First-principles data

| Crystal | Space group | Case | Functional | Remark | Result |
|---|---|---|---|---|---|
| N2H4 adsorbed on Mo(110) precovered with 1.7 (CH3)3CN per nm² | - | 1.75 nm² cell | RPBE//rev-vdW-DF2 | the same calculation in rev-vdW-DF2 missed its lab check on clean surfaces | surface binding energy of the adsorbate, E$_{b}$ (negative if bound) -0.78 eV |
| Ag/NiAl(110) (single adatom, bare surface) | - | adsorption only, no surface reaction | r2SCAN+rVV10 | this method missed its lab check | single-atom adsorption strength relative to the gas-phase atom (higher = more strongly bound) 2.84 eV |
| bare RuAl(110) | - | C atom (bonded to H and 2 C, and to Ru of the surface) of intact adsorbed hexafluoroacetylacetone (enol), coverage 1.00 per nm² | PBEsol ΔSCF on r2SCAN+rVV10 geometries | its lab check passed, but had no case like this | binding energy of the C 1s photoemission line (zero at the Fermi level, calibrated using one measured line) 284.37 eV |
| scission of surface-bound CHC(C)C into surface-bound CCC and CH on Ni(111) | - | - | rev-vdW-DF2 | this method missed its lab check | forward barrier E$_{a}$,fwd, referenced to the adsorbed reactant 0.53 eV |
| Si dangling bond (backed by two O and one Ge) with added OH near the interface of SiO2 on Ge(001) | - | 1.1 Å deep in a-SiO$_{2}$, measured from interface 2 | HISS | one site in one model; shallow levels aren't counted; a lower structure may be missing | defect charge stable across the Ge bandgap 0.00 e |
| hexagonal La$_{7}$Rh$_{3}$ intermetallic | P6$_{3}$mc, hexagonal | r2SCAN-optimized geometry | PBEsol + Boltzmann transport with a constant mean free path | not checked against measurements | transverse Lorentz-force magnetoresistance Δρ/ρ (mean over three axes, B × MFP = 100 T nm) 6.7 %; transverse Lorentz-force magnetoresistance Δρ/ρ (mean over three axes, B × MFP = 1000 T nm) 140 %; three-axis-averaged longitudinal orbital magnetoresistance at Bλ = 100 T·nm 2.6 %; three-axis-averaged longitudinal orbital magnetoresistance at Bλ = 1000 T·nm 35 % |
| unimolecular decomposition of SiH$_{2}$I$_{2}$(g) to SiHI$_{2}$(g) and H(g) | - | - | B2GP-PLYP-D3(BJ)//ωB97X-D3(BJ) | not checked against measurements | ΔE$_{diss}$(0 K) 3.57 eV |
| BuNH2 adsorbed on bare Co(0001) | - | coverage 1.19 per nm², intact | vdW-DF2 | - | d$_{min}$(N_ads-Co_surf) 2.21 Å |
| bare monoclinic ZrO2(-111) | - | C atom (in C2H6N; bonded to 3 H and N; 1.5 Å above the adsorbate-free surface's top heavy atom) of the adsorbed product of the step SiMe3(NMe2) → SiMe3* + NMe2*, coverage 0.75 per nm² | HSE06 ΔSCF on r2SCAN+rVV10 geometries | its lab check passed, but had no case like this; the product may have lower forms | C 1s BE (vs. E$_{vac}$ of the adsorbate-free surface, one-point calibration to experiment) 289.97 eV |
| wurtzite GaN doped with 33.3% Sc on the cation sites | - | (0001) growth plane, -1% biaxial strain, disorder represented by a single quasi-random Ga$_{32}$Sc$_{16}$N$_{48}$ supercell | r2SCAN meta-GGA | not checked against measurements | electromechanical coupling factor kt² 5.6 % |
| bare ($\bar{1}$11) surface of monoclinic HfO$_{2}$ | - | Hf atom (bonded to 3 N and 5 C, and to 2 O of the surface) of intact adsorbed HfCp(NMe2)3, adsorbed at a surface density of 0.76 × 10¹⁴ per cm² | r2SCAN on r2SCAN+rVV10 geometries | - | ground-state partial charge on Hf from Bader analysis 2.41 e; Bader charge on Hf in the core-hole state, including the charge of the hole 2.37 e; adsorbate Bader electron gain in the core-hole state (overstates charge transfer) 0.28 |
| hydroxylated α-cristobalite SiO$_{2}$(101) with 4.9 single silanols per nm² | - | reaction O-HfI3* + H2S → O-HfI2(SH)* + HI (co-reactant's ligand exchange; following O-H* + HfI4 → O-HfI3* + HI; the grafted Hf is bonded to one O and one OH of the surface), surface supercell of 1.63 nm² | r2SCAN+rVV10 | this method missed its lab check on barriers | activation energy from the adsorbed state 0.88 eV; apparent barrier referenced to separated reactants 0.35 eV; energy barrier of the reverse surface reaction, from adsorbed products 0.17 eV; overall barrier height, largest energy difference between any state and a later, higher one, counting desorption 1.06 eV |